According to HSE06, intermetallic CoGa$_2$ (P4/mmm, no. 123) (+1% biaxial strain in the (110) plane) has a calculated band gap of 0.0 eV.
At the HISS+SOC level, Ga$_4$BSb$_5$ (Imm2, no. 44) (on the lattice of Al4BSb5) shows a calculated band gap of 0.7 eV.
At the HSE06 level, ordered Cs$_{0.5}$K$_{0.5}$Na$_{0.5}$Li$_{0.5}$Te (Pmm2, no. 25) shows a calculated band gap of 2.8 eV.
According to HSE06, SnPbSeTe (Amm2, no. 38) (+2% biaxial strain in the (010) plane, other dimensions held) has a calculated band gap of 0.4 eV.